According to PET-MAD-S 1.6 (machine-learned potential), TiTaNbRu3 in P3m1 has a ΔHf of -0.49 eV per atom.
According to PET-MAD-S 1.6+D3(BJ) (machine-learned potential), Cd2HgZnSe4 in P3m1 has a ΔHf of -0.62 eV per atom.
According to r²SCAN, MgAl2Se4 in P-42m has a ΔHf of -1.15 eV per atom.
At the MS2 level, LaNiBi2 in P4/nmm (remark: doubtful: it includes the strain energy of another functional's geometry) shows a ΔHf of -0.60 eV per atom.
At the r2SCAN+D3(BJ) level, HfMo3S5Te3 in P3m1 shows a ΔHf of -0.82 eV per atom.
According to r²SCAN, PdPtGe in P63mc has a ΔHf of -0.48 eV per atom.
At the GGA-PBEsol level, Li2MgCdSb2 in P-4m2 shows a ΔHf of -0.46 eV per atom.
At the MACE-MPA-0 (machine-learned potential) level, KLiPdO2 in C2/m shows a ΔHf of -1.18 eV per atom.
At the r2SCAN+rVV10 level, Y2CuGe in Amm2 shows a ΔHf of -0.68 eV per atom.
At the rev-vdW-DF2 level, K2ThSnS4 in P2/m shows a ΔHf of -1.53 eV per atom.
According to SCAN, KVCl6 in F-43m (remark: doubtful: it includes the strain energy of another functional's geometry) has a ΔHf of -1.48 eV per atom.
According to r²SCAN, Cs2PdTe2 in Immm has a ΔHf of -0.98 eV per atom.
At the GGA-PBEsol level, Hf2MnRh in P4/mmm shows a ΔHf of -0.61 eV per atom.
According to WC, NaTlAu2Te2 in P-3m1 has a ΔHf of -0.32 eV per atom.
According to r²SCAN, SrCaMg4P2As2 in Cm has a ΔHf of -1.14 eV per atom.
At the r²SCAN level, Al3Ga2Sb2As3 in Cm shows a ΔHf of -0.43 eV per atom.
According to PET-OMat-S (machine-learned potential), YAu4Sn in P6/mmm has a ΔHf of -0.49 eV per atom.
According to SevenNet-l3i5+D3(BJ) (machine-learned potential), Ba2LuAsO6 in Fm-3m has a ΔHf of -2.72 eV per atom.
At the r²SCAN level, LiY2Ag in P4/mmm shows a ΔHf of -0.12 eV per atom.
At the WC level, SrAg2S2 in P-3m1 shows a ΔHf of -1.00 eV per atom.
At the LDA level, Ga3BNP3 in Cm shows a ΔHf of -0.28 eV per atom.
According to SevenNet-l3i5+D3(BJ) (machine-learned potential), Ca2HFCl2 in P-4m2 has a ΔHf of -2.48 eV per atom.
At the PET-OMAD-S (machine-learned potential) level, NbSi3CGe3 in Amm2 shows a ΔHf of 0.21 eV per atom.
At the r2SCAN+D3(BJ) level, RbAuS2 in P4/mbm (remark: doubtful: it includes the strain energy of another functional's geometry) shows a ΔHf of -0.74 eV per atom.
At the r²SCAN level, Ba3SSe2 in C2/c shows a ΔHf of -2.40 eV per atom.
At the r²SCAN level, Pb3Si5 in Pmm2 shows a ΔHf of 0.31 eV per atom.
At the SOGGA level, W3Mo3Al2C4 in P-3m1 shows a ΔHf of -0.01 eV per atom.
At the GGA-PBEsol level, CaCu2Au3 in P6/mmm shows a ΔHf of -0.32 eV per atom.
At the r²SCAN level, RbMg4Sb3 in P4/mmm shows a ΔHf of -0.61 eV per atom.
At the r²SCAN level, InAu2AsTe4 in P1 shows a ΔHf of -0.09 eV per atom.
At the GGA-PBEsol level, RbCdYF6 in P312 shows a ΔHf of -3.14 eV per atom.
According to LDA, MgCdS2 in I-42d has a ΔHf of -1.10 eV per atom.